Computed values

Formula  Space group  System  Method  Result
SrPt2As2  #14  temperature: 600, bands: hse06, carriers: electrons, doping: 19  AMSET without the carriers' screening of phonons (r2SCAN's bands fitted to HSE06's, with spin-orbit coupling)  μ_e (AMSET, 600 K) 67 cm²/Vs; electron mobility μ_e at 600 K along the second-highest-mobility axis (AMSET) 69 cm²/Vs; relative contribution of polar optical phonons to electron scattering in the pure crystal at 600 K 97 %; polar optical phonon scattering rate of electrons in the pure crystal at 600 K 60.7 per ps; electron mobility at n = 10¹⁹ cm⁻³ and 600 K (AMSET) 60 cm²/Vs; electron conductivity σ_n at 600 K (10¹⁹ electrons/cm³, AMSET) 96 S/cm
LuAgMgTe3  #160  temperature: 600, bands: hse06, carriers: electrons, doping: 19  AMSET without the carriers' screening of phonons (r2SCAN's bands fitted to HSE06's, with spin-orbit coupling)  μ_e (AMSET, 600 K) 14 cm²/Vs; electron mobility μ_e at 600 K along the second-highest-mobility axis (AMSET) 22 cm²/Vs; relative contribution of polar optical phonons to electron scattering in the pure crystal at 600 K 96 %; polar optical phonon scattering rate of electrons in the pure crystal at 600 K 221.9 per ps; electron mobility at n = 10¹⁹ cm⁻³ and 600 K (AMSET) 13 cm²/Vs; electron conductivity σ_n at 600 K (10¹⁹ electrons/cm³, AMSET) 21 S/cm
Cu2MgIn2S5  #8  -  AMSET without the carriers' screening of phonons (r2SCAN's bands fitted to HSE06's, with spin-orbit coupling)  μ_e (AMSET, 600 K) 121 cm²/Vs; AMSET power factor at 600 K and optimal electron doping 5.4 μW/(cm K²); AMSET-predicted Seebeck coefficient α at 600 K for 10¹⁹ cm⁻³ electron doping -189 μV/K; zT_max (n-type, 600 K, assumed κ_lat) 0.26; electron mobility μ_e at 600 K along the second-highest-mobility axis (AMSET) 126 cm²/Vs; polar optical phonon scattering rate of electrons in the pure crystal at 600 K 63.8 per ps
HgSe3  #5  temperature: 600, bands: hse06, carriers: electrons, doping: 19  AMSET without the carriers' screening of phonons (r2SCAN's bands fitted to HSE06's, with spin-orbit coupling)  μ_e (AMSET, 600 K) 8 cm²/Vs; electron mobility μ_e at 600 K along the second-highest-mobility axis (AMSET) 7 cm²/Vs; relative contribution of polar optical phonons to electron scattering in the pure crystal at 600 K 86 %; polar optical phonon scattering rate of electrons in the pure crystal at 600 K 167.8 per ps; electron mobility at n = 10¹⁹ cm⁻³ and 600 K (AMSET) 7 cm²/Vs; electron conductivity σ_n at 600 K (10¹⁹ electrons/cm³, AMSET) 11 S/cm
Zn2SnSb2I2  #115  temperature: 600, bands: hse06, carriers: electrons, doping: 19  AMSET without the carriers' screening of phonons (r2SCAN's bands fitted to HSE06's, with spin-orbit coupling)  μ_e (AMSET, 600 K) 103 cm²/Vs; electron mobility μ_e at 600 K along the second-highest-mobility axis (AMSET) 117 cm²/Vs; relative contribution of polar optical phonons to electron scattering in the pure crystal at 600 K 95 %; polar optical phonon scattering rate of electrons in the pure crystal at 600 K 76.1 per ps; electron mobility at n = 10¹⁹ cm⁻³ and 600 K (AMSET) 75 cm²/Vs; electron conductivity σ_n at 600 K (10¹⁹ electrons/cm³, AMSET) 120 S/cm
KSnSb  #186  temperature: 600, bands: hse06, carriers: electrons, doping: 19  AMSET without the carriers' screening of phonons (r2SCAN's bands fitted to HSE06's, with spin-orbit coupling)  μ_e (AMSET, 600 K) 95 cm²/Vs; electron mobility μ_e at 600 K along the second-highest-mobility axis (AMSET) 111 cm²/Vs; relative contribution of polar optical phonons to electron scattering in the pure crystal at 600 K 88 %; polar optical phonon scattering rate of electrons in the pure crystal at 600 K 65.8 per ps; electron mobility at n = 10¹⁹ cm⁻³ and 600 K (AMSET) 82 cm²/Vs; electron conductivity σ_n at 600 K (10¹⁹ electrons/cm³, AMSET) 131 S/cm
SrNiC2  #76  temperature: 600, bands: hse06, carriers: electrons, doping: 19  AMSET without the carriers' screening of phonons (r2SCAN's bands fitted to HSE06's, with spin-orbit coupling)  μ_e (AMSET, 600 K) 16 cm²/Vs; electron mobility μ_e at 600 K along the second-highest-mobility axis (AMSET) 20 cm²/Vs; relative contribution of polar optical phonons to electron scattering in the pure crystal at 600 K 100 %; polar optical phonon scattering rate of electrons in the pure crystal at 600 K 96.0 per ps; electron mobility at n = 10¹⁹ cm⁻³ and 600 K (AMSET) 15 cm²/Vs; electron conductivity σ_n at 600 K (10¹⁹ electrons/cm³, AMSET) 24 S/cm
SnGeS2  P21/c  temperature: 600, carriers: electrons, doping: 19  AMSET, without screening, in r2SCAN with spin-orbit coupling  μ_e (AMSET, 600 K) 38 cm²/Vs; AMSET-predicted Seebeck coefficient α at 600 K for 10¹⁹ cm⁻³ electron doping -401 μV/K; AMSET power factor at 600 K and optimal electron doping 29.5 μW/(cm K²)
Tl2In2Ga2Te9  P-4  temperature: 600, bands: hse06, carriers: electrons, doping: 19  AMSET without the carriers' screening of phonons (r2SCAN's bands fitted to HSE06's, with spin-orbit coupling)  μ_e (AMSET, 600 K) 51 cm²/Vs; electron mobility μ_e at 600 K along the second-highest-mobility axis (AMSET) 46 cm²/Vs; relative contribution of polar optical phonons to electron scattering in the pure crystal at 600 K 98 %; polar optical phonon scattering rate of electrons in the pure crystal at 600 K 123.5 per ps; electron mobility at n = 10¹⁹ cm⁻³ and 600 K (AMSET) 46 cm²/Vs; electron conductivity σ_n at 600 K (10¹⁹ electrons/cm³, AMSET) 74 S/cm
Au2SbAsTe2  #9  temperature: 600, bands: hse06, carriers: electrons, doping: 19  AMSET without the carriers' screening of phonons (r2SCAN's bands fitted to HSE06's, with spin-orbit coupling)  μ_e (AMSET, 600 K) 590 cm²/Vs; electron mobility μ_e at 600 K along the second-highest-mobility axis (AMSET) 483 cm²/Vs; relative contribution of polar optical phonons to electron scattering in the pure crystal at 600 K 75 %; polar optical phonon scattering rate of electrons in the pure crystal at 600 K 9.1 per ps; electron mobility at n = 10¹⁹ cm⁻³ and 600 K (AMSET) 421 cm²/Vs; electron conductivity σ_n at 600 K (10¹⁹ electrons/cm³, AMSET) 676 S/cm
Cu3Au3Ta2Te8  R3m  temperature: 600, bands: hse06, carriers: electrons, doping: 19  AMSET without the carriers' screening of phonons (r2SCAN's bands fitted to HSE06's, with spin-orbit coupling)  μ_e (AMSET, 600 K) 16 cm²/Vs; electron mobility μ_e at 600 K along the second-highest-mobility axis (AMSET) 15 cm²/Vs; relative contribution of polar optical phonons to electron scattering in the pure crystal at 600 K 80 %; polar optical phonon scattering rate of electrons in the pure crystal at 600 K 48.3 per ps; electron mobility at n = 10¹⁹ cm⁻³ and 600 K (AMSET) 10 cm²/Vs; electron conductivity σ_n at 600 K (10¹⁹ electrons/cm³, AMSET) 16 S/cm
KLaSn3Te5  #160  temperature: 600, bands: hse06, carriers: electrons, doping: 19  AMSET without the carriers' screening of phonons (r2SCAN's bands fitted to HSE06's, with spin-orbit coupling)  μ_e (AMSET, 600 K) 10 cm²/Vs; electron mobility μ_e at 600 K along the second-highest-mobility axis (AMSET) 15 cm²/Vs; relative contribution of polar optical phonons to electron scattering in the pure crystal at 600 K 90 %; polar optical phonon scattering rate of electrons in the pure crystal at 600 K 219.1 per ps; electron mobility at n = 10¹⁹ cm⁻³ and 600 K (AMSET) 10 cm²/Vs; electron conductivity σ_n at 600 K (10¹⁹ electrons/cm³, AMSET) 16 S/cm